Crystal & Symmetry & Theory & Result \\
\hline
NiPS & Pbcn & r²SCAN+rVV10 & hole mass (along a) 2.1 m_e; hole mass (along c) 4.6 m_e; hole mass (along b) 13 m_e \\
Ca3Li2O6Pu & C2/m & r²SCAN & hole mass (at 7° from the normal to the ab plane) 15 m_e; hole mass (along b) 19 m_e \\
strontium cobalt tungstate & C2/m & r²SCAN+U & hole mass (at 8° from a) 3.1 m_e; hole mass (along b) 4.1 m_e; hole mass (at 8° from the normal to the ab plane) 22 m_e \\
O6SSb2 & P21212 & r²SCAN+rVV10 & hole mass (along b) 1.6 m_e; hole mass (along a) 2.5 m_e; hole mass (along c) 5.1 m_e \\
C22H28Br2N4O2PdS2 & P-1 & r²SCAN+rVV10 & hole mass (at 2° from c) 2.9 m_e \\
MgO18Sr6W4 & P1 & r²SCAN+U & hole mass (at 2° from b) 18 m_e \\
AgAl2Cl8K & R-3 & r²SCAN+rVV10 & hole mass (in the ab plane) 5.3 m_e \\
Cs2(N3)I & P4/mbm & r²SCAN+rVV10 & hole mass (in the ab plane) 3.5 m_e; hole mass (along c) 19 m_e \\
F5FeZn & P21/c & r²SCAN+U & hole mass (at 20° from the normal to the bc plane) 3.6 m_e; hole mass (along b) 3.6 m_e; hole mass (at 8° from [10−1]) 41 m_e \\
BiCaCsO3 & P21/m & r²SCAN+rVV10 & hole mass (along b) 0.35 m_e \\
arsenic(II) sulfide & Pbcn & r²SCAN+rVV10 & hole mass (along b) 0.58 m_e; hole mass (along c) 1.2 m_e; hole mass (along a) 1.4 m_e \\
bismuth vanadium tetraoxide & Cmcm & r²SCAN & hole mass (along c) 0.90 m_e; hole mass (along b) 3.1 m_e; hole mass (along a) 5.4 m_e \\